First-principles data

(33-1)-oriented MgBe₂S₃ surface (Cc, monoclinic), S termination above MgBe₂S, from the bulk band edges by hybrid DFT (HSE06) → ionization potential 7.03 eV
orthorhombic MnAl₆, Ir as a dilute alloying solute by DFT (r2SCAN) (remark: it replaces Mn; with a chemical potential of -0.93 eV for the replaced atom) → E_sol relative to the pure solute element -2.98 eV
divanadium carbide (V₂C) (Pnma, orthorhombic), (001) facet, V termination above a half layer of V and C by DFT (r2SCAN) → mean in-plane tensile surface stress 1.2 N/m
(010)-oriented Hf₄AlSi₄ surface (C2/m, monoclinic), Hf₄AlSi₄ termination above Hf₄AlSi₄ by DFT (r2SCAN) → outward displacement of the outermost Hf atoms relative to the slab centre -0.12 angstrom, outward displacement of the outermost Al atoms relative to the slab centre 0.27 angstrom, outward displacement of the outermost Si atoms relative to the slab centre 0.12 angstrom
wurtzite zinc oxide, diffusion of interstitial nickel, q=+2, unpaired electrons: 2 by hybrid DFT (HSE06) (remark: this method missed its lab check) → E_mig (within the (0 0 1) plane) 1.22 eV
(101)-oriented NdRh₃Si₂ surface (Imma, orthorhombic), a half layer of Rh termination above 2 Si by DFT (r2SCAN) → mean in-plane tensile surface stress 1.8 N/m
Sr₃Ga₂O₆ (I4/mmm, tetragonal), Li_{Sr}, site 4e at 0 0 0.18 by r2SCAN with HSE06 band edges (remark: further charges may be stable) → zero-phonon transition energy for electron capture by the q = 0 defect 2.18 eV, reorganisation energy λ for electron capture by a centre of charge 0 0.88 eV, average phonon energy for electron capture in charge state 0 52 meV, Huang–Rhys factor S (lower bound, electron capture, q = 0) 17.0, classical nonradiative multiphonon (NMP) barrier for electron capture in charge state 0 0.47 eV, peak emission energy E_em for electron capture at charge 0 (if radiative) 1.29 eV
NiV₂S₄ (C2/m, monoclinic), Va_{Ni}⁰, Ni-rich by DFT (r2SCAN) → unrelaxed formation energy E_f 1.26 eV, Δμ_tot 0.0 μB